Relaxed structures from a DFT study of the reaction (CH3)2NNH2* → N(CH3)2* + NH2* on Mo(110) precovered with 1.7 PhEt per nm²

They can include metastable forms and reference structures, such as a clean host or a free molecule. Learned potentials proposed many of the starting structures, and made any amorphous part.

A slab (C24H30Mo100), relaxed in rev-vdW-DF2 with the first 50 atoms held:
154
Lattice="13.6343 0 0 -4.5448 12.8545 0 0 0 25" pbc="T T F"
Mo 0 0 6
Mo 2.727 0 6
Mo 5.454 0 6
Mo 8.181 0 6
Mo 10.907 0 6
Mo -0.909 2.571 6
Mo 1.818 2.571 6
Mo 4.545 2.571 6
Mo 7.272 2.571 6
Mo 9.998 2.571 6
Mo -1.818 5.142 6
Mo 0.909 5.142 6
Mo 3.636 5.142 6
Mo 6.363 5.142 6
Mo 9.089 5.142 6
Mo -2.727 7.713 6
Mo 0 7.713 6
Mo 2.727 7.713 6
Mo 5.454 7.713 6
Mo 8.181 7.713 6
Mo -3.636 10.284 6
Mo -0.909 10.284 6
Mo 1.818 10.284 6
Mo 4.545 10.284 6
Mo 7.272 10.284 6
Mo 0.909 1.286 8.226
Mo 3.636 1.286 8.226
Mo 6.363 1.286 8.226
Mo 9.089 1.286 8.226
Mo 11.816 1.286 8.226
Mo 0 3.856 8.226
Mo 2.727 3.856 8.226
Mo 5.454 3.856 8.226
Mo 8.181 3.856 8.226
Mo 10.907 3.856 8.226
Mo -0.909 6.427 8.226
Mo 1.818 6.427 8.226
Mo 4.545 6.427 8.226
Mo 7.272 6.427 8.226
Mo 9.999 6.427 8.226
Mo -1.818 8.998 8.226
Mo 0.909 8.998 8.226
Mo 3.636 8.998 8.226
Mo 6.363 8.998 8.226
Mo 9.089 8.998 8.226
Mo -2.727 11.569 8.226
Mo 0 11.569 8.226
Mo 2.727 11.569 8.226
Mo 5.454 11.569 8.226
Mo 8.181 11.569 8.226
Mo 5.445 0.005 10.441
Mo 8.155 0.005 10.449
Mo 1.817 2.568 10.439
Mo 7.274 2.565 10.433
Mo 9.984 2.59 10.442
Mo 3.628 5.134 10.437
Mo 9.098 5.137 10.432
Mo -0.012 7.72 10.448
Mo 5.446 7.712 10.437
Mo -0.897 10.287 10.44
Mo 7.281 10.297 10.441
Mo 9.087 12.848 10.443
Mo 2.718 0.004 10.464
Mo 10.882 0.016 10.479
Mo -0.899 2.556 10.464
Mo 4.543 2.576 10.477
Mo -1.811 5.13 10.459
Mo 0.92 5.141 10.477
Mo 6.358 5.142 10.47
Mo 2.732 7.697 10.463
Mo 8.171 7.717 10.463
Mo 10.906 7.701 10.451
Mo -3.625 10.275 10.466
Mo 1.842 10.279 10.474
Mo 4.568 10.281 10.458
Mo 3.638 1.262 12.642
Mo 11.804 1.252 12.552
Mo 10.908 3.843 12.584
Mo 5.459 3.887 12.558
Mo -0.929 6.442 12.591
Mo 7.335 6.437 12.578
Mo 9.996 6.444 12.587
Mo 1.785 6.479 12.566
Mo -1.806 8.989 12.626
Mo 0.869 9.014 12.586
Mo 9.12 8.994 12.585
Mo -2.702 11.511 12.562
Mo 8.193 11.548 12.571
Mo -0.013 11.559 12.586
Mo 2.726 11.58 12.573
Mo 5.451 11.551 12.572
Mo 0.904 1.255 12.715
Mo 6.391 1.293 12.699
Mo 9.116 1.276 12.742
Mo -0.029 3.86 12.651
Mo 2.72 3.862 12.706
Mo 8.175 3.855 12.681
Mo 4.545 6.448 12.668
Mo 3.607 9.013 12.745
Mo 6.365 8.989 12.698
C 6.214 7.326 14.599
C 2.4 1.255 14.749
C 6.668 3.086 14.651
C 7.726 0.849 14.837
C 3.194 2.48 14.768
C 0.325 2.584 14.768
C 9.133 2.895 14.75
C 1.112 3.812 14.787
C 5.143 9.527 14.825
C 0.962 1.29 14.926
C 9.068 1.43 14.905
C 6.53 1.647 14.877
H 5.795 3.705 14.93
C 7.96 3.726 14.863
C 2.545 3.757 14.923
C 4.933 6.654 14.854
H 7.113 6.728 14.868
C 3.751 7.461 14.884
C 6.364 8.76 14.88
C 3.828 8.908 14.928
H 2.886 0.339 15.106
H -0.708 2.653 15.124
H 10.085 3.349 15.072
H 0.619 4.724 15.14
H 4.202 2.409 15.17
H 2.816 7.009 15.236
H 5.207 10.572 15.158
H 3.096 12.667 15.192
H 8.465 8.779 15.347
H 12.895 0.082 15.437
H 5.665 1.24 15.404
H 3.061 4.561 15.45
H 8.028 4.692 15.367
H 4.933 5.688 15.363
H 3.017 9.461 15.408
H 11.091 1.197 15.544
H 7.657 10.343 15.527
H -3.734 12.102 15.539
H 5.615 12.559 15.59
C 7.53 9.259 15.703
C 0.31 0.209 15.759
C 10.098 0.786 15.806
C 7.35 8.988 17.203
C 0.367 0.503 17.263
C 9.816 1.011 17.297
H 7.249 7.91 17.4
H -0.166 1.436 17.504
H 9.784 2.086 17.533
H 1.408 0.613 17.604
H 8.845 0.577 17.582
H 6.445 9.486 17.585
H 8.213 9.358 17.776
H 8.994 12.542 17.84
H 10.594 0.547 17.921
